Relaxed structures from a DFT study of interstitial Pt in B4C (Cm)

They can include metastable forms and reference structures, such as a clean host or a free molecule. Learned potentials proposed many of the starting structures, and made any amorphous part.

A periodic cell (B252C63Pt, charge -1, net moment 1 μB), relaxed in r2SCAN:
316
Lattice="1.4589 0 13.2618 -10.6971 -8.391 -4.4211 10.6971 -8.391 4.4211" pbc="T T T"
B -8.377 -9.08 -3.092
B -8.385 -7.371 -3.062
B -5.211 -9.687 -2.094
B -5.355 -7.019 -2.142
B -4.436 -11.187 -1.624
B -8.953 -8.328 -1.597
B -4.499 -5.588 -1.637
B -6.29 -5.588 -1.522
B -6.199 -11.187 -1.446
B -6.596 -8.618 -1.314
C -5.134 -8.344 -1.289
B -2.236 -5.599 -0.857
B -2.187 -11.187 -0.836
C -7.856 -8.403 -0.44
C -3.514 -11.187 -0.313
C -3.563 -5.592 -0.334
C -2.636 -13.986 -0.01
B -4.37 -8.364 0.03
C -2.636 -8.388 -0.01
B -0.054 -5.622 -0.014
C -2.655 -2.796 -0.035
B 0.822 -15.307 0.515
B -3.496 -12.556 0.536
B 0.867 -12.616 0.518
B -3.496 -9.818 0.537
B 0.867 -9.758 0.518
B -7.857 -9.728 0.48
B -7.83 -7.069 0.461
B 0.821 -7.067 0.515
B -3.501 -6.948 0.541
B -3.517 -4.231 0.52
B 0.78 -4.172 0.492
B 0.78 -1.42 0.492
B 2.379 -12.086 1.339
B -6.363 -10.281 1.347
B 2.379 -10.289 1.339
B -6.362 -6.5 1.326
B 2.32 -4.904 1.328
B -2.015 -3.696 1.337
B -2.016 -1.896 1.337
B -0.612 -15.848 1.426
B -2.009 -14.88 1.351
B -1.993 -13.087 1.355
B -0.575 -12.095 1.432
B -0.575 -10.279 1.432
B -4.945 -9.294 1.438
B -1.993 -9.287 1.355
B -4.945 -7.478 1.444
B -2.01 -7.495 1.352
B 2.312 -6.613 1.359
B -0.611 -6.527 1.426
B -0.615 -4.704 1.428
B -0.615 -0.888 1.428
Pt 2.717 -2.796 1.452
B -7.797 -7.028 2.24
B 0.877 -15.316 2.278
B -3.431 -12.564 2.281
B 0.94 -12.601 2.268
B 5.325 -12.556 2.268
B -7.804 -9.759 2.251
B -3.431 -9.81 2.281
B 0.94 -9.773 2.268
B 5.325 -9.818 2.268
B 0.877 -7.058 2.278
B -3.434 -6.967 2.283
B 5.342 -6.964 2.279
B 5.485 -4.296 2.327
B -3.445 -4.218 2.269
B 0.885 -4.227 2.277
B 0.886 -1.365 2.277
B -2.559 -13.985 2.799
B 1.817 -11.187 2.786
B -2.559 -8.389 2.799
B 6.197 -8.396 2.784
B 1.744 -5.655 2.823
B -2.571 -2.796 2.782
B 0.018 -11.187 2.898
B -4.354 -8.39 2.91
B 4.407 -8.396 2.899
B -0.025 -5.629 2.907
C 1.057 -13.955 3.107
C -3.309 -11.187 3.104
C 5.448 -11.187 3.096
C -7.672 -8.391 3.088
C 1.057 -8.419 3.107
C -3.308 -5.588 3.101
C 5.563 -5.639 3.132
B 4.102 -5.367 3.108
C 1.058 -2.795 3.118
B -0.28 -13.967 3.591
B -4.655 -11.187 3.57
B 4.104 -11.187 3.569
B -9.016 -8.392 3.556
B -0.28 -8.406 3.591
B 8.461 -8.384 3.564
B -4.654 -5.6 3.564
B -0.287 -2.796 3.579
C 2.841 -5.581 3.98
C -1.618 -13.984 4.092
C -5.992 -11.187 4.083
C 2.766 -11.187 4.075
C -1.618 -8.391 4.092
C 7.134 -8.392 4.087
C -5.991 -5.595 4.072
C -1.626 -2.796 4.073
B 1.958 -13.996 4.407
C 3.688 -13.99 4.381
B -2.443 -11.187 4.425
C -0.708 -11.187 4.394
B 6.311 -11.187 4.417
B -6.81 -8.392 4.415
C -5.078 -8.39 4.399
B 1.958 -8.379 4.407
C 3.688 -8.385 4.381
B 10.643 -8.361 4.407
B -2.448 -5.594 4.425
C -0.725 -5.602 4.392
B 1.961 -2.796 4.431
C 3.723 -2.796 4.421
B 6.327 -5.62 4.451
B -1.569 -12.622 4.949
B 2.818 -12.553 4.934
B -5.942 -9.828 4.95
B -1.569 -9.753 4.949
B 2.818 -9.821 4.934
B 7.18 -9.752 4.941
B -5.939 -6.954 4.939
B -1.57 -7.03 4.948
B 2.868 -6.915 4.882
B 2.84 -4.255 4.902
B -1.569 -4.159 4.939
B 7.196 -7.036 4.962
B -0.049 -15.885 5.75
B 4.335 -7.483 5.747
B -0.049 -6.489 5.75
B -0.051 -4.69 5.748
B -0.051 -0.903 5.748
B 1.393 -14.916 5.819
B 1.376 -13.088 5.841
B 4.325 -13.089 5.753
B -0.051 -12.09 5.759
B 5.739 -12.095 5.848
B -0.052 -10.284 5.76
B 5.738 -10.28 5.848
B -7.387 -9.299 5.85
B -4.437 -9.288 5.772
B 1.376 -9.287 5.841
B 4.325 -9.286 5.753
B -7.383 -7.481 5.843
B -4.435 -7.488 5.766
B 1.392 -7.459 5.819
B 1.386 -3.712 5.831
B 4.334 -3.703 5.768
B 1.385 -1.881 5.831
B -3.012 -12.097 5.86
B -3.013 -10.277 5.859
B -3.01 -6.503 5.857
B 5.752 -6.506 5.864
B -3.008 -4.684 5.853
B 5.752 -4.689 5.859
B -1.489 -12.608 6.696
B 2.89 -12.568 6.681
B -5.875 -9.816 6.703
B -1.489 -9.766 6.696
B 2.891 -9.807 6.681
B 7.252 -9.765 6.69
B -5.872 -6.965 6.69
B -1.481 -7.014 6.689
B 2.9 -6.955 6.661
B 7.263 -7.016 6.705
B -1.487 -4.17 6.683
B 2.894 -4.224 6.672
B 3.763 -13.992 7.194
B -0.614 -11.187 7.21
B -4.998 -8.385 7.214
B 3.763 -8.383 7.193
B -0.609 -5.59 7.198
B 3.76 -2.796 7.205
B 1.974 -13.998 7.302
B -2.425 -11.187 7.326
B 6.333 -11.187 7.318
B -6.804 -8.38 7.318
B 1.974 -8.377 7.302
B 10.672 -8.354 7.328
B -2.408 -5.59 7.32
B 6.343 -5.593 7.331
B 1.969 -2.797 7.304
C -1.341 -13.984 7.511
C -5.745 -11.188 7.516
C 3.024 -11.187 7.505
C -1.341 -8.389 7.511
C 7.389 -8.395 7.522
C -5.742 -5.59 7.52
C 3.025 -5.593 7.509
C -1.361 -2.796 7.504
B 1.68 -11.187 7.974
B -2.681 -8.368 7.991
B 6.043 -8.383 7.986
B 1.681 -5.59 7.978
C 0.346 -11.187 8.489
C 4.706 -8.388 8.493
C -4.019 -8.35 8.475
C 0.341 -5.593 8.485
B -0.472 -13.984 8.828
C 1.257 -13.992 8.8
B -4.858 -11.189 8.826
C -3.159 -11.188 8.836
B 3.888 -11.187 8.831
C 5.62 -11.187 8.811
B -0.472 -8.391 8.828
C 1.258 -8.383 8.8
B 8.249 -8.389 8.846
C 9.972 -8.382 8.813
C -7.565 -8.343 8.797
B -4.866 -5.585 8.84
C -3.13 -5.581 8.811
B 3.887 -5.592 8.836
C 5.619 -5.594 8.82
B -0.491 -2.796 8.822
C 1.241 -2.796 8.795
B 0.405 -12.55 9.35
B 0.405 -9.824 9.35
B 0.382 -4.232 9.345
B 0.382 -1.36 9.345
B 0.39 -15.422 9.351
B -3.911 -12.665 9.369
B 4.76 -12.625 9.357
B 9.128 -9.825 9.36
B -3.911 -9.709 9.369
B 4.76 -9.749 9.357
B -3.986 -7.013 9.362
B 0.391 -6.952 9.351
B 4.758 -7.03 9.36
B 9.126 -6.953 9.37
B 4.755 -4.156 9.37
B -3.988 -4.15 9.359
B 1.898 -14.886 10.173
B 1.905 -13.088 10.17
B -2.416 -12.082 10.171
B 6.267 -12.087 10.181
B -2.415 -10.293 10.17
B 6.267 -10.287 10.181
B 1.905 -9.286 10.171
B 1.897 -7.488 10.173
B -2.478 -6.485 10.171
B 6.262 -6.495 10.187
B -2.482 -4.685 10.173
B 6.26 -4.695 10.193
B 1.888 -3.696 10.169
B 1.888 -1.897 10.169
B -1.054 -14.89 10.258
B -1.027 -13.073 10.258
B 3.32 -12.096 10.264
B 3.319 -10.278 10.264
B -1.026 -9.302 10.257
B 7.689 -9.299 10.274
B -1.054 -7.484 10.258
B 7.687 -7.481 10.278
B -5.441 -6.476 10.283
B 3.315 -6.502 10.264
B 3.31 -4.684 10.271
B -1.065 -3.703 10.251
B -1.065 -1.889 10.251
B -5.271 -9.639 10.451
B 0.454 -15.402 11.098
B 0.472 -12.562 11.099
B 4.83 -12.609 11.109
B 0.472 -9.812 11.099
B 4.83 -9.765 11.108
B 9.21 -9.813 11.104
B 0.454 -6.972 11.097
B 4.825 -7.019 11.111
B 9.216 -6.969 11.111
B 0.443 -4.22 11.09
B 4.822 -4.167 11.124
B 0.443 -1.372 11.09
B 1.333 -13.98 11.614
B 5.705 -11.187 11.625
B 1.333 -8.394 11.614
B 10.088 -8.393 11.619
B 5.698 -5.599 11.635
B 1.307 -2.796 11.589
B -0.461 -13.983 11.74
B 3.908 -11.187 11.737
B -0.462 -8.392 11.739
B 8.288 -8.394 11.741
B 3.893 -5.604 11.739
B -0.479 -2.796 11.72
C 0.603 -11.187 11.921
C 4.955 -8.394 11.941
C 0.56 -5.599 11.915
B 3.611 -13.979 12.415
B 7.995 -11.187 12.407
B 3.611 -8.395 12.414
B 8.015 -5.616 12.411
B 3.656 -2.796 12.634
C 2.266 -13.965 12.907
C 6.657 -11.187 12.911
C 2.266 -8.409 12.907
C 11.038 -8.39 12.906
C 6.678 -5.635 12.896
C 2.205 -2.796 12.869
C 3.188 -11.187 13.232
C 7.567 -8.403 13.232
C 3.132 -5.641 13.218
B 1.454 -11.187 13.256
B 5.831 -8.399 13.261
B 6.709 -9.834 13.78
B 6.71 -6.971 13.783
B 8.215 -9.298 14.595
B 8.219 -7.498 14.592
B 5.27 -13.062 14.692
B 5.27 -9.313 14.693
B 5.255 -7.508 14.704
B 5.426 -4.345 14.871
C 11.257 -8.384 16.337

A periodic cell (B96C24Pt, charge +2), relaxed in r2SCAN with forces of up to 0.40 eV/Å left:
121
Lattice="-4.8622 0 8.8409 -8.7521 -5.594 -0.0004 8.7521 -5.594 0.0004" pbc="T T T"
B -4.372 -2.797 0.006
B 4.315 -2.797 0.019
B 0.857 -9.727 0.527
B 0.86 -7.051 0.526
B 5.254 -6.958 0.529
B -3.42 -6.923 0.48
B 5.337 -4.267 0.478
B -3.497 -4.228 0.528
B 0.818 -4.179 0.485
B 0.82 -1.413 0.484
B -1.964 -9.278 1.347
B -1.964 -7.504 1.346
B -6.376 -6.3 1.316
B 2.37 -4.89 1.312
B -1.999 -3.697 1.349
B -1.998 -1.898 1.348
B -0.572 -10.254 1.43
B 3.82 -7.497 1.449
B -4.798 -7.047 1.375
B 2.368 -6.593 1.39
B -0.572 -6.524 1.431
B -0.594 -4.699 1.429
B -6.385 -4.597 1.386
B 3.957 -4.145 1.368
B -4.932 -3.688 1.449
B -0.592 -0.892 1.431
Pt 2.609 -2.803 1.72
B -3.358 -9.84 2.293
B 0.911 -9.731 2.292
B 0.911 -7.048 2.291
B 5.33 -6.968 2.285
B -7.884 -6.932 2.309
B -3.359 -6.94 2.296
B 0.866 -4.252 2.305
B -3.42 -4.218 2.284
B -2.537 -8.39 2.803
B 1.778 -5.651 2.826
B -6.972 -5.535 2.827
B -2.555 -2.796 2.801
B -0.015 -5.638 2.926
B -8.765 -5.545 2.927
B -4.345 -2.796 2.917
B -4.273 -8.387 2.981
C 1.053 -8.389 3.127
C -3.284 -5.574 3.121
C 5.469 -5.61 3.122
C 1.089 -2.791 3.126
B -0.311 -2.799 3.459
B -0.278 -8.391 3.626
B -4.635 -5.581 3.593
B 4.117 -5.606 3.595
C -1.62 -8.39 4.106
C -5.987 -5.592 4.078
C 2.764 -5.591 4.077
C -1.592 -2.794 4.091
C -5.046 -8.388 4.438
B -11.183 -5.596 4.443
C -9.466 -5.577 4.411
B -2.43 -5.591 4.443
C -0.715 -5.606 4.41
B -6.804 -2.797 4.424
C -5.075 -2.795 4.395
B -6.825 -8.39 4.48
B 2.817 -6.954 4.946
B -5.933 -4.231 4.945
B -1.575 -9.745 4.966
B -1.572 -7.035 4.964
B -5.938 -6.949 4.954
B -1.552 -4.159 4.952
B 2.816 -4.236 4.952
B -1.55 -1.433 4.952
B -4.428 -9.294 5.785
B -4.429 -7.489 5.784
B -8.804 -6.484 5.772
B -0.057 -6.502 5.771
B -8.81 -4.685 5.771
B -0.053 -4.703 5.77
B -4.427 -3.697 5.761
B -4.428 -1.898 5.76
B -3.01 -10.279 5.869
B -7.391 -7.474 5.87
B 1.37 -7.48 5.856
B -3.008 -6.501 5.87
B -3.004 -4.679 5.861
B -7.382 -3.704 5.857
B 1.362 -3.713 5.871
B -3.004 -0.911 5.864
B -1.493 -9.758 6.708
B -5.869 -6.968 6.696
B -1.492 -7.02 6.706
B 2.891 -6.963 6.689
B -5.861 -4.223 6.688
B -1.484 -4.175 6.7
B 2.886 -4.218 6.696
B -1.482 -1.416 6.699
B -5.001 -8.39 7.223
B -9.367 -5.584 7.218
B -0.614 -5.6 7.218
B -5.009 -2.796 7.192
B -6.791 -8.391 7.328
B -11.166 -5.587 7.329
B -2.413 -5.6 7.328
B -6.789 -2.797 7.327
C -1.354 -8.39 7.535
C -5.716 -5.6 7.505
C 3.04 -5.586 7.505
C -1.356 -2.795 7.516
B 1.692 -5.64 7.938
B -7.063 -5.549 7.94
B -2.73 -2.795 7.908
B -2.703 -8.389 7.982
C -4.044 -8.392 8.496
C -8.383 -5.556 8.474
C 0.372 -5.633 8.472
C -4.064 -2.794 8.477
B -4.885 -11.154 8.833
C -7.49 -8.389 8.83
C -11.923 -5.575 8.798
B -4.887 -5.627 8.831
C -3.178 -5.61 8.792
C -7.504 -2.795 8.822

A periodic cell (B96C24Pt, charge +1, net moment 1 μB), relaxed in r2SCAN with forces of up to 0.45 eV/Å left:
121
Lattice="-4.8622 0 8.8409 -8.7521 -5.594 -0.0004 8.7521 -5.594 0.0004" pbc="T T T"
B 1.019 -9.814 0.431
B 1.031 -6.961 0.428
B 5.271 -6.954 0.518
B -3.602 -6.922 0.494
B 5.153 -4.264 0.494
B -3.478 -4.231 0.517
B 0.895 -4.13 0.515
B 0.895 -1.453 0.515
B -2.214 -9.304 1.33
Pt -0.393 -8.366 1.301
B -2.228 -7.496 1.325
B -6.372 -6.505 1.336
B 2.445 -6.474 1.344
B -6.311 -4.709 1.341
B 2.382 -4.679 1.335
B -1.982 -3.688 1.343
B -1.981 -1.904 1.341
B -0.565 -10.433 1.439
B -5.001 -7.488 1.421
B 3.841 -7.48 1.424
B -0.552 -6.329 1.448
B -0.546 -4.633 1.427
B -4.913 -3.7 1.425
B 3.754 -3.694 1.425
B -0.549 -0.949 1.429
B -3.521 -6.953 2.287
B 1.059 -7.001 2.314
B 5.337 -6.968 2.268
B -7.703 -4.179 2.311
B -3.415 -4.217 2.267
B 5.233 -4.233 2.288
B 0.965 -4.15 2.274
B 0.963 -1.433 2.273
B -2.702 -8.39 2.849
B -6.893 -5.616 2.791
B 1.863 -5.562 2.793
B -2.541 -2.794 2.79
B -4.442 -8.39 2.91
B -8.692 -5.615 2.914
B 0.064 -5.56 2.917
B -4.335 -2.795 2.905
C -3.312 -5.584 3.098
C 5.442 -5.603 3.099
C 1.074 -2.792 3.1
C 1.15 -8.387 3.201
B -0.315 -8.386 3.396
B -4.641 -5.573 3.604
B 4.114 -5.609 3.608
B -0.267 -2.794 3.586
C -1.638 -8.39 4.049
C -5.982 -5.595 4.094
C 2.773 -5.587 4.097
C -1.605 -2.794 4.081
B -2.42 -11.177 4.406
C -5.124 -8.387 4.391
C -9.438 -5.59 4.383
B -2.42 -5.603 4.406
C -0.685 -5.589 4.383
C -5.046 -2.794 4.41
B 1.926 -2.794 4.429
B -6.754 -2.796 4.475
B -1.55 -9.734 4.92
B -1.548 -7.045 4.919
B -1.555 -4.161 4.931
B 2.803 -4.231 4.95
B -1.553 -1.428 4.93
B -5.951 -6.951 4.951
B 2.838 -6.947 4.965
B -5.914 -4.237 4.963
B -4.439 -9.289 5.742
B -4.44 -7.492 5.74
B -8.8 -6.487 5.75
B -0.035 -6.501 5.74
B -8.787 -4.686 5.738
B -0.048 -4.697 5.749
B -2.997 -10.264 5.837
B -2.996 -6.512 5.839
B -2.991 -4.694 5.841
B -4.406 -3.701 5.773
B -4.405 -1.893 5.772
B -2.991 -0.895 5.843
B -7.391 -7.476 5.852
B 1.392 -7.479 5.865
B -7.361 -3.702 5.867
B 1.361 -3.705 5.853
B -1.465 -9.756 6.667
B -5.873 -6.965 6.698
B -1.464 -7.02 6.667
B 2.902 -6.965 6.703
B -5.85 -4.219 6.702
B -1.478 -4.173 6.667
B 2.88 -4.219 6.696
B -1.477 -1.416 6.666
B -4.994 -8.388 7.169
B -9.356 -5.583 7.183
B -0.604 -5.6 7.182
B -4.978 -2.795 7.214
B -6.824 -8.392 7.317
B -11.136 -5.601 7.301
B -2.382 -5.582 7.301
B -6.767 -2.794 7.332
C -1.244 -8.388 7.489
C -5.722 -5.592 7.53
C 3.025 -5.591 7.53
C -1.391 -2.794 7.471
B -2.6 -8.389 7.851
B -2.729 -2.791 7.937
B -7.074 -5.591 7.987
B 1.674 -5.593 7.993
C -3.929 -8.388 8.345
C -8.424 -5.58 8.478
C 0.323 -5.604 8.48
C -4.036 -2.791 8.502
C -7.665 -8.392 8.772
C -11.837 -5.636 8.795
B -4.82 -5.55 8.821
C -3.082 -5.542 8.795
B -9.196 -2.796 8.834
C -7.476 -2.795 8.82
B -0.575 -2.797 8.811
B -4.823 -0.035 8.82

A periodic cell (B96C24Pt, charge +1, net moment 1 μB), relaxed in r2SCAN with forces of up to 0.55 eV/Å left:
121
Lattice="-4.8622 0 8.8409 -8.7521 -5.594 -0.0004 8.7521 -5.594 0.0004" pbc="T T T"
B -0.011 -0.005 0.003
B 0.863 -9.753 0.532
B 0.87 -7.014 0.541
B 5.228 -6.964 0.519
B -3.497 -6.938 0.47
B -3.514 -4.236 0.513
B 0.855 -4.156 0.518
B 5.234 -4.235 0.486
B 0.858 -1.442 0.523
B -2.003 -9.298 1.31
B -2.001 -7.468 1.293
B -4.96 -7.429 1.312
B -6.391 -6.488 1.328
B 2.378 -6.488 1.349
B -6.38 -4.699 1.34
B 2.364 -4.69 1.326
B -2.011 -3.707 1.339
B -2.009 -1.909 1.337
B -0.58 -10.284 1.425
B 3.788 -7.491 1.427
B -0.576 -6.491 1.422
B -0.587 -4.69 1.421
B -4.962 -3.712 1.423
B 3.787 -3.709 1.366
B -0.584 -0.909 1.431
B -3.446 -6.94 2.203
B 5.319 -4.246 2.216
B 0.939 -9.771 2.271
B 0.94 -7.005 2.276
B 5.303 -6.999 2.253
B -3.453 -4.227 2.264
B 0.924 -4.17 2.263
B 0.932 -1.426 2.27
B -4.586 -8.269 2.727
B -2.48 -8.342 2.69
B -6.94 -5.596 2.792
B 1.813 -5.58 2.791
B -2.583 -2.811 2.783
B -8.735 -5.601 2.895
B 0.012 -5.591 2.901
B -4.374 -2.803 2.894
C 1.104 -8.391 3.082
C -3.332 -5.608 3.085
C 5.437 -5.646 3.06
C 0.987 -2.799 3.08
B -0.228 -8.404 3.549
B -0.35 -2.818 3.541
B -4.673 -5.574 3.581
B 4.108 -5.503 3.613
C -1.552 -8.343 4.073
C -5.384 -8.19 4.1
C -6.01 -5.553 4.092
C 2.749 -5.58 4.092
C -1.659 -2.817 4.09
B 1.945 -8.38 4.419
C -9.458 -5.609 4.386
B -2.462 -5.602 4.415
C -0.709 -5.585 4.394
C -5.079 -2.787 4.393
B 1.839 -2.812 4.409
B -2.423 -0.065 4.403
Pt -3.591 -9.009 4.496
B -1.534 -6.991 4.948
B -5.957 -6.924 4.934
B 2.814 -6.946 4.945
B -5.941 -4.211 4.944
B -1.587 -4.17 4.941
B -1.554 -1.473 4.947
B -1.487 -9.794 4.966
B 2.773 -4.248 4.973
B -8.81 -6.51 5.77
B -0.048 -6.484 5.775
B -8.775 -4.71 5.781
B -0.077 -4.693 5.766
B -4.436 -3.694 5.766
B -4.434 -1.903 5.766
B -7.409 -7.48 5.865
B -4.433 -7.461 5.872
B 1.367 -7.478 5.85
B -3.009 -6.48 5.886
B -3.02 -4.684 5.854
B -7.375 -3.699 5.853
B 1.326 -3.694 5.865
B -2.989 -0.959 5.852
B -2.958 -10.395 5.99
B -4.457 -9.48 6.18
B -5.887 -6.962 6.688
B -1.491 -7.02 6.695
B 2.877 -6.974 6.696
B -10.201 -4.199 6.719
B -5.865 -4.215 6.688
B -1.506 -4.178 6.684
B -1.48 -1.448 6.691
B 2.798 -4.241 6.75
B -9.342 -5.611 7.213
B -0.629 -5.594 7.21
B -4.997 -2.797 7.213
B -6.833 -8.376 7.325
B -5.046 -8.371 7.295
B -2.415 -5.588 7.332
B -6.795 -2.803 7.322
B -11.129 -5.637 7.374
C -1.382 -8.406 7.514
C -5.726 -5.586 7.508
C -1.371 -2.809 7.498
C 2.982 -5.632 7.556
B -2.72 -8.38 8.023
B -7.067 -5.582 7.969
B 1.643 -5.631 8.014
B -2.713 -2.812 7.988
C -4.056 -8.376 8.548
C -8.399 -5.584 8.48
C 0.303 -5.6 8.498
C -4.048 -2.795 8.5
C -7.537 -8.379 8.783
B -0.505 -8.397 8.836
C -11.89 -5.6 8.823
B -4.867 -5.592 8.831
C -3.142 -5.589 8.815
C -7.52 -2.801 8.808
B -0.49 -2.797 8.791

A periodic cell (B96C24Pt, charge -2), relaxed in r2SCAN with forces of up to 0.26 eV/Å left:
121
Lattice="-4.8622 0 8.8409 -8.7521 -5.594 -0.0004 8.7521 -5.594 0.0004" pbc="T T T"
B 4.373 -2.796 0.004
B 5.112 -6.894 0.444
B -3.628 -4.288 0.45
B 0.917 -9.733 0.531
B 0.922 -7.054 0.531
B -3.541 -6.939 0.51
B 0.928 -4.202 0.535
B 5.217 -4.248 0.51
B 0.93 -1.398 0.531
B -2.118 -4.58 1.2
B -2.117 -1.054 1.161
B -1.991 -9.291 1.321
B -1.99 -7.5 1.319
B -6.35 -4.682 1.348
B -0.507 -10.216 1.447
B 3.776 -7.48 1.429
B -0.505 -6.572 1.449
B -6.328 -6.482 1.36
B 2.403 -6.512 1.355
B 2.425 -4.71 1.36
B -4.976 -3.71 1.427
Pt -1.172 -2.814 1.397
B -4.94 -7.492 1.459
B -0.428 -4.837 1.484
B 3.814 -3.696 1.461
B -0.436 -0.77 1.474
B 0.99 -9.748 2.288
B -7.712 -7.008 2.314
B -3.43 -6.988 2.268
B 0.995 -7.039 2.291
B 5.27 -6.938 2.258
B -3.49 -4.244 2.264
B 1.042 -4.185 2.318
B 5.324 -4.202 2.27
B -2.542 -8.392 2.777
B -6.876 -5.572 2.808
B 1.88 -5.618 2.812
B -4.347 -8.391 2.931
B -8.659 -5.564 2.938
B 0.101 -5.632 2.944
B -4.344 -2.794 2.897
B -2.641 -2.792 2.912
C 1.118 -8.394 3.115
C -3.271 -5.642 3.098
C 5.474 -5.549 3.101
C 1.116 -2.799 3.142
B -0.359 -2.799 3.285
B -4.619 -5.557 3.52
B 4.129 -5.623 3.528
B -0.234 -8.39 3.576
C -1.584 -8.389 4.061
C -5.938 -5.586 4.096
C 2.814 -5.597 4.101
C -1.614 -2.793 4.113
B -2.425 -11.184 4.416
C -5.077 -8.388 4.432
C -9.441 -5.594 4.39
B -2.421 -5.597 4.414
C -0.682 -5.591 4.395
B -6.775 -2.797 4.429
C -5.06 -2.793 4.412
B -6.81 -8.388 4.46
B -1.556 -9.751 4.934
B -1.552 -7.028 4.934
B -1.558 -4.146 4.935
B -1.556 -1.444 4.937
B -5.932 -6.94 4.982
B 2.833 -6.947 4.967
B -5.92 -4.24 4.966
B 2.819 -4.24 4.98
B -3.011 -10.274 5.846
B -4.449 -9.298 5.803
B -4.447 -7.483 5.803
B 1.38 -7.469 5.824
B -8.801 -6.501 5.752
B -3.01 -6.503 5.846
B -0.044 -6.484 5.758
B -8.797 -4.703 5.752
B -3.009 -4.686 5.841
B -0.048 -4.686 5.751
B -7.374 -3.713 5.828
B -4.437 -3.704 5.793
B -4.435 -1.891 5.793
B -3.011 -0.901 5.846
B -7.382 -7.475 5.867
B 1.37 -3.706 5.869
B -1.489 -9.768 6.669
B -1.488 -7.01 6.668
B 2.862 -6.944 6.735
B -5.894 -4.241 6.737
B -1.504 -4.168 6.669
B -1.502 -1.423 6.67
B -5.909 -6.929 6.757
B 2.845 -4.255 6.752
B -5.02 -8.39 7.231
B -9.374 -5.617 7.166
B -0.622 -5.563 7.168
B -5.015 -2.797 7.217
B -6.802 -8.391 7.329
B -11.149 -5.585 7.295
B -2.396 -5.6 7.296
B -6.854 -2.792 7.261
C -1.407 -8.388 7.478
C -1.366 -2.796 7.515
C -5.833 -5.581 7.634
C 2.923 -5.6 7.626
B -2.738 -8.392 7.953
B -2.707 -2.798 7.983
C -4.046 -8.392 8.511
B 1.668 -5.784 8.534
C -8.571 -5.634 8.46
C 0.185 -5.546 8.458
B -7.089 -5.404 8.546
C -4.038 -2.799 8.514
C -7.7 -2.786 8.621
C -7.514 -8.389 8.809
B -0.561 -8.389 8.826
B -13.534 -5.557 8.806
C -11.839 -5.565 8.802
B -4.781 -5.636 8.809
C -3.085 -5.622 8.805

A periodic cell (B96C24Pt, charge +3, net moment 1 μB), relaxed in HSE06 with forces of up to 0.19 eV/Å left:
121
Lattice="-4.8622 0 8.8409 -8.7521 -5.594 -0.0004 8.7521 -5.594 0.0004" pbc="T T T"
B 2.532 -2.626 0.076
B 0.84 -9.743 0.481
B 0.847 -7.039 0.488
B 5.253 -6.984 0.51
B -3.515 -6.948 0.477
B -3.509 -4.254 0.503
B 5.227 -4.257 0.491
B 0.806 -4.207 0.528
B 0.842 -1.419 0.485
B -2.039 -9.301 1.314
B -2.036 -7.493 1.312
B -6.442 -6.486 1.252
B 2.357 -6.517 1.323
B -6.393 -4.69 1.286
B 2.31 -4.724 1.298
B -2.027 -3.718 1.347
B -2.019 -1.923 1.341
B -0.604 -10.291 1.393
B -4.975 -7.499 1.357
B 3.79 -7.487 1.361
B -0.608 -6.506 1.396
B -0.618 -4.707 1.418
B -4.963 -3.722 1.374
B 3.746 -3.695 1.36
B -0.609 -0.919 1.394
B 0.92 -9.771 2.226
B 0.908 -7.019 2.231
B 5.292 -6.975 2.248
B 5.275 -4.231 2.248
B 0.897 -1.428 2.235
B -3.465 -6.951 2.257
B -3.469 -4.231 2.258
B 0.897 -4.185 2.26
B -6.962 -5.61 2.736
B -2.625 -8.389 2.768
B 1.793 -5.594 2.764
B -4.44 -2.782 2.804
B -2.601 -2.813 2.793
B -4.41 -8.384 2.87
B -8.754 -5.604 2.861
B 0.003 -5.606 2.881
C 0.973 -8.39 3.027
C -3.324 -5.6 3.119
C 5.408 -5.595 3.071
C 1.034 -2.797 3.06
B -0.361 -8.389 3.507
B 4.067 -5.609 3.576
B -4.672 -5.546 3.612
B -0.31 -2.803 3.562
C -6.047 -5.602 4.02
C 2.717 -5.559 4.05
C -1.675 -8.389 4.053
C -1.647 -2.821 4.106
C -5.334 -2.748 4.141
B 1.824 -8.36 4.344
C -5.113 -8.371 4.355
C -9.473 -5.602 4.359
B -2.401 -5.63 4.423
C -0.685 -5.612 4.39
B 6.307 -5.573 4.381
B 1.915 -2.786 4.386
B -6.072 -4.215 4.8
B -1.557 -9.746 4.908
B -1.547 -7.063 4.941
B -5.963 -6.942 4.905
B 2.774 -6.927 4.889
B 2.807 -4.208 4.906
B -1.586 -1.426 4.924
B -1.482 -4.202 4.967
Pt -4.133 -3.564 5.558
B -4.434 -9.261 5.718
B -4.44 -7.473 5.732
B -8.825 -6.497 5.735
B -8.81 -4.699 5.733
B -2.993 -10.219 5.816
B -7.398 -7.471 5.823
B 1.36 -7.484 5.829
B -0.038 -6.528 5.759
B 0.025 -4.734 5.767
B -7.396 -3.698 5.813
B 1.388 -3.69 5.832
B -2.995 -0.797 5.849
B -2.962 -6.565 5.88
B -4.489 -1.545 5.888
B -2.751 -4.866 6.009
B -5.859 -9.775 6.648
B -5.875 -4.205 6.648
B -1.478 -9.76 6.662
B -1.437 -7.075 6.698
B -5.879 -6.948 6.651
B 2.819 -6.9 6.688
B -1.347 -4.241 6.749
B -1.513 -1.391 6.665
B -4.991 -8.366 7.173
B -0.526 -5.658 7.227
B -9.367 -5.588 7.183
B -6.782 -8.372 7.289
B -11.16 -5.558 7.295
B -3.006 -3.189 7.251
B -6.784 -2.797 7.328
B -4.989 -2.664 7.294
B -2.306 -5.694 7.401
C -1.336 -8.425 7.503
C -5.731 -5.557 7.454
C 3.006 -5.521 7.483
C -1.479 -2.776 7.512
B -7.083 -5.596 7.933
B -2.692 -8.406 7.964
B 1.685 -5.581 7.983
C -4.043 -8.387 8.459
C -8.416 -5.603 8.466
C 0.368 -5.623 8.522
C -3.927 -2.853 8.538
C -7.503 -8.396 8.783
C -11.92 -5.564 8.761
B -4.902 -5.605 8.803
C -3.146 -5.627 8.816
B 3.859 -5.58 8.794
B -9.229 -2.823 8.808
C -7.514 -2.818 8.81
B -0.455 -2.814 8.765
